DFT results

1. monoclinic Mg6CdZnO8 (P2/m, No. 10), neutral Mg vacancy defect (v(Mg)) (site 4 of 4), 32-atom cell: HSE06+D3(BJ) calculated largest gap near EF 3.728 eV, calculated HOMO-LUMO gap 0.000 eV, net spin magnetisation per cell 2 μB, highest spin magnetic moment among all atomic sites 0.268 μB
2. rhombohedral Zr3Sn3N8 (R-3m, No. 166), neutral Zr vacancy defect (v(Zr)) (6-fold site), 28-atom cell: PBE0 calculated largest gap near EF 1.678 eV, calculated HOMO-LUMO gap 0.000 eV, net spin magnetisation per cell 4 μB, highest spin magnetic moment among all atomic sites 0.428 μB